formula, symmetry, case, method, phonon resistivity ρph perpendicular to c at T = 300 K [uOhm cm], phonon contribution to the c-axis resistivity at 300 K [uOhm cm], λep, electronic MFP λe (T = 300 K) [nm]
Ti4PN2S, P-6m2, -, DFT-r2SCAN, 23.23, 26.18, 0.361, 6.385
YRuSi, P4/nmm, on the lattice of YNiSi, DFT-PBEsol, 30.75, 33.13, 0.392, 4.397